Simulation summary

single Ag adatom at a close-packed step on vicinal V(110) / GGA-PBEsol / first-neighbor distance to V at the foot of the step: 2.63 Å / Bader atomic charge at the step foot: -0.57 e / Hirshfeld local magnetic moment magnitude at the bottom of the step: 0.01 μB